{"compound": "Si: the Si(001) surface with 1 Cl, 1 P and 4 H added, structure 935fc3", "method": "PBEsol", "energy from the start [eV]": -3.80}